Crystal	System	Method	Remark	ΔH(298 K) relative to separated reactants [kJ mol⁻¹]
the product complex of the gas-phase abstraction Ir(acac)3 + OH → Ir(CH3C(O)CHC(CH2)O)(acac)2 + H2O	doublet; acac: acetylacetonate	r2SCAN-D4//ωB97X-D3(BJ)	not checked against measurements	-141.5
the reactant complex of the gas-phase ligand exchange ScCl3 + BBr3 → ScBrCl2 + BBr2Cl	singlet	PBE0-D3(BJ)//ωB97X-D3(BJ)	not checked against measurements	-56.2